Calculated properties

Pd/Mo(211) (single adatom)
functional: r2SCAN+rVV10
remark: this method missed its lab check on barriers; the slab's magnetism may be an artefact
hopping diffusion barrier in the easiest direction: 0.302 eV
hopping diffusion barrier in the second easiest direction: 1.280 eV

a single Sb adatom on bare InP(110)
functional: HSE06//r2SCAN+rVV10
remark: the same calculation in r2SCAN+rVV10 missed its lab check on barriers
hopping diffusion barrier in the easiest direction: 0.406 eV
hopping diffusion barrier in the second easiest direction: 0.985 eV

one Mn atom adsorbed on clean p(2×2)-reconstructed Si(100) with asymmetric dimers
functional: HSE06//r2SCAN+rVV10
remark: the same calculation in r2SCAN+rVV10 missed its lab check on barriers; the adatom is metastable, as it's lower once it enters or rearranges the surface; it may sink or react before it hops; probably depends on the cell's size; assumes that the spin changes freely along the path; functionals disagree on its spin
hopping diffusion barrier in the easiest direction: 0.372 eV
hopping diffusion barrier in the second easiest direction: 0.388 eV

single Co adatom on Cu(111) with Zr in a quarter of its top layer
functional: RPBE
remark: not checked against measurements; the adatom is metastable, as it's lower once it enters or rearranges the surface; functionals disagree on its spin; the added element's arrangement is assumed
hopping diffusion barrier in the easiest direction: 0.347 eV
barrier for exchange with a surface atom: 0.486 eV

a single In adatom on bare monoclinic ZrO2(-111)
functional: r2SCAN+rVV10
remark: this method missed its lab check on barriers
hopping diffusion barrier in the easiest direction: 0.376 eV
hopping diffusion barrier in the second easiest direction: 0.456 eV

Ti single adatom on wurtzite-structure ZnO (10-10), no adsorbates
functional: rev-vdW-DF2
remark: the same calculation in r2SCAN+rVV10 missed its lab check on barriers; a lower site may have been missed; the adatom is metastable, as it's lower once it enters or rearranges the surface; it may sink or react before it hops
hopping diffusion barrier in the easiest direction: 1.251 eV

Mg/W(211) (single adatom)
functional: PBEsol
remark: the same calculation in r2SCAN+rVV10 missed its lab check on barriers
hopping diffusion barrier in the easiest direction: 0.249 eV
hopping diffusion barrier in the second easiest direction: 1.123 eV

a single S adatom on Al(100)
functional: r2SCAN+rVV10
remark: this method missed its lab check on barriers
hopping diffusion barrier in the easiest direction: 0.167 eV

a single Au adatom on bare RuAl(110)
functional: rev-vdW-DF2
remark: the same calculation in r2SCAN+rVV10 missed its lab check on barriers
hopping diffusion barrier in the easiest direction: 0.229 eV

one Au atom on an otherwise adsorbate-free monoclinic HfO2(-111) slab
functional: rev-vdW-DF2
remark: the same calculation in r2SCAN+rVV10 missed its lab check on barriers
hopping diffusion barrier in the easiest direction: 0.316 eV
hopping diffusion barrier in the second easiest direction: 0.405 eV

single Os atom adsorbed on monolayer MoTe2
functional: HSE06//r2SCAN+rVV10
remark: the same calculation in r2SCAN+rVV10 missed its lab check on barriers; the adatom is metastable, as it's lower once it enters or rearranges the surface
hopping diffusion barrier in the easiest direction: 1.347 eV

isolated Ag adatom on strained Ni(111) (in-plane εxx = εyy = −1.5%)
functional: RPBE
remark: not checked against measurements
hopping diffusion barrier in the easiest direction: 0.038 eV